DFT results

1. tetragonal Cd3Te5Zn2 (I-4m2, no. 119): PET-MAD-S 1.6 (machine-learned potential) Voigt–Reuss–Hill shear modulus 17.03 GPa, E_Hill 44.91 GPa, elastic tensor component C11 67.64 GPa, elastic tensor component C12 20.65 GPa, elastic tensor component C13 34.39 GPa, elastic tensor component C33 57.82 GPa
2. Ta2FeZn3 (R-3m): MACE-MPA-0 (machine-learned potential) (remark: not the ground state) Voigt–Reuss–Hill shear modulus 74.34 GPa, E_Hill 193.8 GPa, elastic tensor component C11 242.0 GPa, elastic tensor component C12 118.2 GPa, elastic tensor component C13 122.7 GPa, elastic tensor component C33 271.8 GPa
3. tetragonal AgCuGeHgSe4 (I-4, no. 82): PET-MAD-S 1.6+D3(BJ) (machine-learned potential) Voigt–Reuss–Hill shear modulus 15.86 GPa, E_Hill 43.48 GPa, elastic tensor component C11 70.26 GPa, elastic tensor component C12 52.04 GPa, elastic tensor component C13 48.81 GPa, elastic tensor component C33 65.36 GPa
4. cubic AgBC4P4 (P-43m, no. 215): PET-OMAD-S (machine-learned potential) Voigt–Reuss–Hill shear modulus 1.65 GPa, E_Hill 4.85 GPa, elastic tensor component C11 31.58 GPa, elastic tensor component C12 29.14 GPa, elastic tensor component C44 2.01 GPa, highest Γ-point phonon frequency of the simulation cell 1470 1/cm